Simulation summary

formula & symmetry & system & method & remark & result \\
\hline
WMoO6 & P4mm & N substituting for O (next to 1 W), 16.7% N & revPBE & - & theoretical occupied-unoccupied gap 0.000 eV \\
MgIn2S4 (magnesium indium sulfide) & I41/amd, tetragonal & substitutional Sn on the In site (SnIn), 1/8 substitution & PBEsol & - & unit-cell edge length a 7.620 Å; c-axis length 10.78 Å; average distance from the dopant site to its 6 nearest neighbors 2.672 Å; lattice volume change on a per-atom basis 0.569 % \\
ordered ZnS0.5Se0.5 & P3m1, trigonal & substitutional As on the S site (AsS), doped at 1 in 9, biaxially strained by +1% in the (0001) plane & PBE & doubtful & net spin magnetisation per cell 0.228 μB; maximum local spin moment 0.034 μB \\
LiLaSnP2 & Pmmm & neutral Sn vacancy, 30-atom cell, from the pure elements & r²SCAN & doubtful: it includes the strain energy of another functional's geometry & ΔEf -0.6 eV \\
La2AuAgAl6 & Cmm2 & Cd substituting for Al (next to 1 Ag and 4 Al), 1 in 18 & RPBE & - & DOS within ~0.4 eV of EF 0.320 states/eV per atom \\
NbTiBa2S6 & P-3m1, trigonal & - & LAK & doubtful: the average over energy may be far from the value at the Fermi level itself, and can even change the other way & DOS within ~0.4 eV of EF 0.107 states/eV per atom \\
BiK2SbO6 & P4/mmm, tetragonal & - & PBEsol & doubtful & DOS within ~0.4 eV of EF 0.270 states/eV per atom \\
ordered Ga0.5Al0.5N (11-20) & P3m1, trigonal & slab thickness = 6.3 Å & PBE+D3 & - & ionization potential (IP) 5.8 eV \\
PtSnZr2S8 & C2/m, monoclinic & - & GFN1-xTB (tight binding) & doubtful: it relaxed to a cell whose proportions differ from the given one's by over 8% & hole conductivity effective mass (directional harmonic mean) 0.962 m0; G_VRH 24.06 GPa; isotropic Young's modulus in the Voigt–Reuss–Hill (VRH) scheme 62.60 GPa; maximum zone-centre vibrational frequency of the computational cell 434.7 cm⁻¹; isotropic Poisson ratio (VRH) 0.301 \\
Co2Pd4Si3 (010) & Amm2, orthorhombic & slab thickness = 10.3 Å & PBEsol & - & DOS within ~0.2 eV of EF 0.659 states/eV per atom; spin polarization ratio near the Fermi energy -37.55 %; maximum local spin moment 0.766 μB \\
SnSrS2 (010) & P21/c, monoclinic & slab thickness = 17.5 Å & PBEsol & - & E_vac − E_CBM 2.5 eV \\
Fe3Ge (0001) & P63/mmc, hexagonal & slab thickness = 4.0 Å & LDA & - & DOS within ~0.2 eV of EF 1.119 states/eV per atom; spin polarization ratio near the Fermi energy 22.01 %; maximum local spin moment 1.782 μB \\